DFT results

- Ru(CO)<sub>2</sub> on Ru(10-11): rev-vdW-DF2 shortest Ru_ads–Ru_surf distance 2.53 angstrom, shortest interfacial C–Ru bond, adsorbate C to surface Ru 1.95 angstrom, shortest interfacial O–Ru bond, adsorbate O to surface Ru 2.22 angstrom, longest Ru-C bond length in the adsorbate 2.40 angstrom, Ru–O bond distance in the adsorbate 2.13 angstrom, C–O bond distance in the adsorbate 1.25 angstrom